## Y3NTe3 [Pnma]
r2SCAN+rVV10 results
formation energy per atom: -1.75 eV/atom

## KSc₉Zr₄O₂ [P6̄m2]
r²SCAN results
formation energy per atom: -0.64 eV/atom

## Ba₅BeTa₂₄O₆₆ [P1]
r²SCAN results
formation energy per atom: -3.15 eV/atom

## Li₂ZnSi [P6₃/mmc]
r²SCAN results
formation energy per atom: -0.32 eV/atom

## Tl3AsSe3 [R3m]
r2SCAN+rVV10 results
formation energy per atom: -0.37 eV/atom

## Ag₃Fe₃Ga₂Se₈ [P4̄]
r²SCAN results
formation energy per atom: -0.41 eV/atom

## Ba₃Pt₄Zn₄ [I4̄3m]
r²SCAN results
formation energy per atom: -0.70 eV/atom

## TiPt₁₂In₃ [P4/mmm]
r²SCAN results
formation energy per atom: -0.58 eV/atom